Computed values

According to PBEsol on HSE06 geometries, a complex of a hydrogen interstitial and a boron substitutional on silicon in 4H-silicon carbide (4H polytype, charge -1, spin 1/2, on the hexagonal site of Si, about C3v symmetry, nucleus: H with 1 C at 1.09 Å, part of the defect, 1.71 Å from the atom with the most spin) has an A_iso(¹H) of -5.13 MHz, a T(¹H) (A∥ = A_iso + 2T) of 8.26 MHz and a net spin within the atom's Voronoi cell of 0.027 electrons.